rev-vdW-DF2 predicts that SiH$_3$ on EtCp-precovered (1.9 nm⁻²) Ni/Si-terminated NiSi(111) (in-plane cell area 1.54 nm²) (remark: this method missed its lab check on clean surfaces) has an E$_f$ (vs. SiH$_4$(g), H$_2$(g)) of -0.86 eV. ωB97M-V//ωB97X-D3(BJ) gives the gas-phase ion-pair formation e⁻ + SiCl3(NMe2) → SiCl3⁻ + NMe2⁺ (rearranged) + e⁻ (remark: not checked against measurements) a thermochemical onset at 0 K of 6.94 eV. PBEsol on r2SCAN geometries predicts that vacancy-mediated niobium diffusion in hexagonal Ti$_2$AlN in P6$_3$/mmc (replacing aluminum, with an aluminum-site vacancy as its partner) (remark: not checked against measurements) has an impurity–vacancy binding energy (positive if attractive) of 0.02 eV. GGA-PBEsol gives Y-V co-doped m-ZrO$_2$ (P21/c), 6.25 cat% Y and 6.25 cat% V (0 GPa, Zr$_{28}$Y$_2$V$_2$O$_{64}$ quasirandom supercell, single configuration) (remark: not checked against measurements) a shortest pseudocubic lattice parameter of 5.121 Å, an intermediate-length cell edge in the pseudocubic setting of 5.189 Å and a longest cell edge in the pseudocubic setting of 5.336 Å. r²SCAN gives an O vacancy near the interface of HfO2/SiO2 on Si(001) (model 2) (0.3 Å from the second SiO$_2$/HfO$_2$ interface, numbered 3, into amorphous HfO$_2$, 3 Hf bonded) (remark: one site in one model; shallow levels aren't counted; the defect moves or rebonds away from this site; a lower structure may be missing) a q for all E$_F$ within the Si band gap of 2 e. harmonic transition-state theory on optB88-vdW//rev-vdW-DF2 predicts that the reaction TaCp(NH)(CO)2* → TaCp(CO)2* + NH* on N-terminated ε-TaN(10-11) (remark: the same calculation in rev-vdW-DF2 missed its lab check on barriers; a pose with a barely broken bond is lower; the barrier may be far too high, as the path may not begin at the reactant's lowest pose; only an estimate, as no saddle converged) has a 300 °C reverse rate constant per site at unit coverages, log10(k/s⁻¹) of 4.0. r2SCAN molecular dynamics gives one impact of a neutral 25 eV Kr atom on clean TiN(100) (normally incident, impact parameters 1.08 Å (N, at the top) and 1.12 Å (Ti, 0.2 Å below the top), 0 K, depth zero at the highest host atom, positive inward, negative outward) (remark: one trajectory, not a mean) a projectile–nearest-atom separation at 1.3 fs of 4.19 Å, a projectile–nearest-atom separation at 9.8 fs of 3.57 Å, a projectile–nearest-atom separation at 18.4 fs of 2.96 Å, a projectile–nearest-atom separation at 27.1 fs of 2.41 Å, a projectile–nearest-atom separation at 36.4 fs of 2.01 Å and a projectile–nearest-atom separation at 43.3 fs of 1.86 Å. RPBE//r2SCAN+rVV10 predicts that the reaction AlMe2* → AlMe* + Me* (further dissociation; following AlMe3 → AlMe2* + Me*; the grafted Al is bonded to two Ge of the surface) on unpassivated Ge(100) p(2×2) surface with buckled dimers (A = 1.28 nm² per surface cell) (remark: not checked against measurements) has an energy change of the reaction of -0.03 eV and an energy of reaction to the product, lowest-energy site found of -0.30 eV. r2SCAN+rVV10 predicts that the etch step *WCl2 + *Cl → WCl3(g) (the W is an adatom, and takes Cl from the terrace) on W(110) with a terrace Cl density of 0.9 per nm² (surface area of 1.13 nm² per cell) (remark: not checked against measurements; the open-shell product is less sure) has a reaction energy including product desorption of 6.78 eV and a desorption energy of the product molecule of 5.78 eV. r2SCAN molecular dynamics predicts that the recoil ejection of MoO from the surface of monolayer MoS$_2$ with an areal density of 2.9 nm⁻² of O substituted on the S sublattice (Mo at z$_{top}$ − 1.66 Å (z$_{top}$ = highest atom), MoO kicked as one unit along the outward normal with its shared ligands, bonded to the surface via 4 Mo-S, 1 Mo-O and 2 O-Mo, A = 1.40 nm², T = 0 K, 19.29 eV recoil, single trajectory, fragment = kicked atoms + ligands that went with them − any that came off) has a M$_{frag}$ (atomic spheres) at 9.31 fs of 0.00 μB, a M$_{frag}$ (atomic spheres) at 20.25 fs of 0.86 μB, a M$_{frag}$ (atomic spheres) at 32.72 fs of 1.30 μB, a M$_{frag}$ (atomic spheres) at 46.12 fs of 1.73 μB, a M$_{frag}$ (atomic spheres) at 60.26 fs of 1.87 μB and a M$_{frag}$ (atomic spheres) at 75.11 fs of 1.68 μB. ωB97M-V/SMD//B3LYP-D4 gives the H$_3$PO$_4$-facilitated rupture of the Si–N linkage SiF$_2$-NH by H2O in a cyclic SiF$_2$NH(SiH$_2$NH)$_2$ cluster model of silicon nitride under aqueous conditions (3 extra explicit H2O, [etchant] = 1 M, associative pathway) (remark: this method missed its lab check; the change with temperature is unreliable; ωB97M-V's Si-N barriers are far below those from measured etch rates) a Gibbs free energy barrier at 80 °C (largest rise from the reactants or any preceding minimum) of 77.1 kJ mol⁻¹, a log10 of the Eyring rate constant per bond (s⁻¹) at 80 °C and 1 M etchant of 1.5, a Gibbs free energy barrier at 160 °C (largest rise from the reactants or any preceding minimum) of 78.3 kJ mol⁻¹ and a log10 of the Eyring rate constant per bond (s⁻¹) at 160 °C and 1 M etchant of 3.5. HISS gives the aluminum–hydrogen complex (Al$_\text{Zr}$–H$_\text{i}$) in HfZrO$_4$ in Pc (total magnetic moment 0 μB for q = 0 and 1 μB for q = -1) (remark: one charge is never the lowest (negative U); such values missed their lab check) a reorganisation energy λ for q = 0, starting at the q = -1 equilibrium geometry of 1.11 eV, a Huang-Rhys parameter for charge state 0, from the relaxed geometry of charge state -1 of 23, an effective mode energy in charge state 0, one-dimensional 0/-1 configuration coordinate of 42 meV and an effective mode energy in charge state -1, one-dimensional 0/-1 configuration coordinate of 40 meV. r2SCAN+rVV10 gives the reaction H(surface) + 1/2 I2(g) → I(surface) + 1/2 H2(g) on 4H-SiC(0001) surface with every top-layer Si capped by one H, after 12.2 H per nm² are exchanged for I (surface area of 0.98 nm² per cell) (remark: this method missed its lab check on metals; a rebuilt layer, which a real surface needn't reach; on the hexagonally stacked one of this polytype's two terraces) a mean reaction energy between zero coverage and this coverage of 0.68 eV. HSE predicts that O interstitial near the amorphous HfO$_2$/amorphous Al$_2$O$_3$ interface (at a depth of 1.7 Å in amorphous Al$_2$O$_3$ from interface 1, bonded to 2 Al + 1 Hf for q = +2 and to 3 Al for q = -2) (remark: one site in one model; the glass itself may hold the carrier; the defect moves or rebonds away from this site; its depth differs with its charge; this method missed its lab check; includes rebonding) has an ε$_{vert}$(+2→+1) − E$_{VBM}$(a-HfO$_2$) of 5.30 eV, an E$_{rel}$ (q: +2 → +1, after the vertical transition) of 4.36 eV and a mass-weighted atomic displacement on charge capture or emission, ΔQ (+2/+1) of 17.3 amu^½ Å. RPBE ΔSCF on r2SCAN+rVV10 geometries predicts that a surface Ru atom (bonded to 4 H and 9 Ru, and to Al of the adsorbate; 0.2 Å above the adsorbate-free surface's top heavy atom; one of 2 alike) beside intact adsorbed AlH3(NMe3) on Ru(0001), with a full layer of H in fcc hollows (coverage 0.99 per nm²) (remark: its lab check passed, but had no case like this) has an E$_B$(Ru 3d5/2) (E$_F$ = 0, calibrated to one experimental line) of 279.96 eV and a ΔE$_B$(Ru 3d5/2) relative to the substrate line of -0.03 eV. r2SCAN on HSE06 geometries gives Si on Hf's site next to W on Hf's site in monoclinic HfO2 in P21/c (charge -2, spin 1, about C1 symmetry, nucleus: O with 3 Hf at 2.04 to 2.15 Å, 2.76 Å from the atom with the most spin) (remark: may be spin-contaminated; in a test radical the isotropic part was over 25% off the all-electron value) a ¹⁷O Fermi contact term of -20.8 MHz and a ¹⁷O dipolar hyperfine coupling T (A∥ = a$_{iso}$ + 2T) of -2.61 MHz. r²SCAN gives an O atom (of a hydroxyl; neighbours Ga at 1.88 Å (which has 4 O), Zn at 2.15 Å (5 O), In at 2.32 Å (6 O); H at 1.023 Å; 1.02 Å from the defect) at interstitial H (charge +1; as a hydroxyl; nearest metals In at 2.5 Å, Ga at 2.6 Å, Zn at 2.6 Å, In at 2.6 Å and In at 2.7 Å) in amorphous In-Ga-Zn oxide (In:Ga:Zn = 3:1:1) (remark: such values missed their lab check; a learned potential made the glass) a ¹⁷O QCC (C_Q) of -3.74 MHz and an EFG asymmetry parameter η of 0.79. ωB97M-V/SMD//B3LYP-D4 with 12 explicit outer waters predicts that the reaction [Mo(H$_2$O)$_6$]³⁺ + C$_6$H$_5$O$_7$³⁻ = [Mo(C$_6$H$_5$O$_7$)(H$_2$O)$_3$] + 3 H$_2$O in water (ligand, in any protonation state: citrate) (remark: this method missed its lab check; the method's mean absolute error on like measurements is 2.5 log units) has a log10 of the stability constant at 25 °C of 17.5 and a Δ$_r$G° at 25 °C of -99.7 kJ mol⁻¹. B3LYP-D4/C-PCM with no outer waters predicts that [Cu(NH$_3$)$_4$(H$_2$O)]³⁺ in aqueous solution (square-pyramidal coordination, total spin zero) has an O-H bond distance (most positive H) of 0.971 Å, a vibrational zero-point energy of 479.9 kJ mol⁻¹ and a co-ordination number of the copper centre of 5. rev-vdW-DF2 gives the band of the antisymmetric Si-C stretch of CH3 bonded to Si (mixed with the rock of CH3 bonded to Si; one mode per cell) at the reacting site before the step O-SiMe3* + InMe3 → O-InMe2* + SiMe4 (earlier: SiMe3(NMe2) binds at O-H and loses NMe2 as HNMe2) on α-cristobalite SiO$_2$(101) surface with 4.9 single silanol groups per nm² (in-plane cell area of 1.6 nm²) a bond length averaged over the stretching bonds of 1.871 Å. ωB97M-V//r2SCAN+rVV10 gives the reaction Zr* + 4 F* + 3 Htfac(g) → ZrF(tfac)3(g) + 3 HF(g) (tfac = trifluoroacetylacetonate) at the added Zr atom (originally bonded to 6 F) on β-ZrF$_4$(100) decorated with a single ZrF$_4$ unit (surface area of 1.54 nm² per cell) (remark: r2SCAN+rVV10 missed its lab check on which materials etch) an overall reaction energy per atom removed of 1.48 eV. r2SCAN with half a core hole gives an O atom (neighbours Zn at 2.05 Å (which has 5 O), Ga at 2.09 Å (5 O), In at 2.23 Å (6 O), In at 2.26 Å (6 O)) in amorphous phase of In-Ga-Zn-O with 3:2:1 cation stoichiometry (quenched structure 1, no defects, broadening of 1 eV, energy axis shifted so the ZnO peak matches experiment) (remark: not checked against measurements; a learned potential made the glass) an O K-edge XAS peak cross-section (1st of 2 peaks) of 1.22 Mb and a σ$_{peak}$ (O K-edge, 2nd of 2 peaks) of 0.95 Mb. r²SCAN predicts that rhodium at the indium position in cubic InAl$_3$As$_4$ in P$\bar{4}$3m (chemically ordered alloy) has a Bader charge on Rh for defect charge state q = +2 of -0.02 e, a Bader charge on Rh for defect charge state q = +1 of -0.01 e, a Bader charge on Rh for defect charge state q = -1 of 0.03 e and a Bader charge on Rh for defect charge state q = -2 of -0.11 e. harmonic transition-state theory on r2SCAN+rVV10//rev-vdW-DF2 predicts that the reaction MoCl4* + SiH3* → MoCl3* + SiH3Cl* on Si-terminated Mo5Si3(110) (remark: the same calculation in rev-vdW-DF2 missed its lab check on barriers; a bond is so stretched that an adsorbate may be little more than its pieces; the barrier may be far too high, as the path may not begin at the reactant's lowest pose; the path may not begin at the reactant's pose) has a base-10 logarithm of the per-site forward rate constant in s⁻¹ at 200 °C and unit coverages of -0.9, a base-10 logarithm of the per-site forward rate constant in s⁻¹ at 300 °C and unit coverages of 1.6 and a base-10 logarithm of the per-site forward rate constant in s⁻¹ at 400 °C and unit coverages of 3.3. LAK ΔSCF on r2SCAN geometries gives a Zn atom (with a share of the trapped electrons; neighbours O at 1.88, 2.04 and 2.27 Å; nearest metal In at 2.80 Å; 1.6 Å from the defect) at an O vacancy with one H 2.6 Å away (charge -1; as H on metal; the missing O was bonded to 2 In and 2 Zn; the metals nearest to the vacant site are Zn at 1.6 Å, In at 1.9 Å, In at 2.1 Å, Zn at 2.5 Å and Zn at 3.5 Å) in amorphous In-Ga-Zn oxide (In:Ga:Zn = 2:1:1) (remark: not checked against measurements; a learned potential made the glass; metals trap two of the electrons, and in HSE06 such forms are almost never as stable as charge +1; without the cell's charged background, about 0.2 eV higher per unit of positive charge) a core-electron binding energy shift ΔCEBE of Zn 2p from the Zn mean in the defect-free film of 0.39 eV. HSE06 on r2SCAN geometries gives crystalline InGaZnO$_4$ (R3m) at a substitutional Re doping level of 1.4×10²¹/cm³ (In-site fraction 11.1%) (crystal with separate Ga and Zn layers, neutral dopants in a periodic supercell, undoped r2SCAN lattice parameters, without SOC) (remark: this method missed its lab check) an electron optical mass parallel to c for the rigid-band host at equal carrier concentration of 0.534 mₑ and an optical effective mass for E ⊥ c (pure host, rigid bands, equal electron count) of 0.424 mₑ. r²SCAN predicts that an In atom (bonded to 6 O; 3.95 Å from the defect) at an O vacancy holding one H (charge +1; as H on metal; the missing O was bonded to 3 Ga; nearest metals Ga at 1.7 Å, Ga at 1.9 Å, Ga at 2.4 Å, Ga at 3.6 Å and Ga at 3.8 Å) in amorphous phase of In-Ga-Zn-O with 1:4:1 cation stoichiometry (remark: such values missed their lab check, which had only other elements; a learned potential made the glass) has a nuclear quadrupole interaction constant C_Q(¹¹⁵In) of 195 MHz and an EFG asymmetry parameter η of 0.74. r2SCAN+rVV10 gives Zn+Si co-substituted Al$_{0.67}$Sc$_{0.33}$N in the zinc blende structure (cation site fractions: Zn 4.17%, Si 4.17%) (0 GPa, Al$_{28}$Sc$_{16}$Si$_2$Zn$_2$N$_{48}$ quasirandom supercell, single configuration) an effective coordination number of Si of 4.0, a mean bond length at Si sites of 1.785 Å, an effective coordination number of N of 3.8 and a mean bond length at N sites of 1.942 Å. optB88-vdW//rev-vdW-DF2 predicts that SiBr$_2$ adsorbed on the (010) surface of ScSi with mixed Sc/Si termination (lattice parameters c < a < b) (remark: the same calculation in rev-vdW-DF2 missed its lab check on binding energies) has a G$_{ads}$ (harmonic), 10 Pa, 200 °C of -2.19 eV, a G$_{ads}$ (harmonic), 10 Pa, 300 °C of -1.94 eV and a G$_{ads}$ (harmonic), 10 Pa, 400 °C of -1.69 eV. HSE gives the hafnium–lanthanum complex (Hf$_\text{Al}$–La$_\text{Al}$) in alpha-Al$_2$O$_3$ (lowest formation energy configuration for each q) (remark: not checked against measurements) a ΔE^f (q = +1, E$_F$ = E$_v$, hydrostatic, ΔV/V$_0$ = -1.5%) of 694 meV, a ΔE^f (q = +1, E$_F$ = E$_v$, hydrostatic, ΔV/V$_0$ = +1.5%) of -673 meV, a ΔE$_{form}$ (-2% biaxial strain, (001) plane, q = +1, E$_F$ at VBM) of 1915 meV, a ΔE$_{form}$ (+2% biaxial strain, (001) plane, q = +1, E$_F$ at VBM) of -1557 meV, a formation enthalpy change of the defect in charge state +1 with uniaxial loading along [100] to -1% strain, preferred orientation, Fermi energy at the valence-band edge of 327 meV and a formation enthalpy change of the defect in charge state +1 with uniaxial loading along [100] to +1% strain, preferred orientation, Fermi energy at the valence-band edge of -281 meV. optB86b-vdW on r2SCAN geometries gives vacancy-mediated palladium diffusion in orthorhombic TiSi$_2$ in Cmcm (replacing titanium, paired with a titanium vacancy, axes a < c < b, rich limits from the pure elements or spontaneous vacancy formation, competing compounds not considered) (remark: the same calculation in r2SCAN missed its lab check; diffusion in real samples may be far faster) an activation energy of diffusion with equilibrium vacancies, Ti-rich of 6.54 eV and an activation energy of diffusion with equilibrium vacancies, Si-rich of 4.84 eV. r²SCAN gives P-4m2 GaAlAs$_2$ doped with 1.4×10²¹ cm⁻³ S (6.25% of the As sites) (atomically ordered alloy, neutral dopants on a regular lattice, r2SCAN cell of the dopant-free crystal) (remark: the same calculation in HSE06 missed its lab check) a change in optical m* on switching on spin-orbit coupling for the pristine host in the rigid-band approximation (RBA) at the same n-type carrier density of 0.0 %.